Within r²SCAN, barium lanthanum oxide (BaLa3O3) [P3m1, #156] is found to have a volume of 26.4 Å³/atom.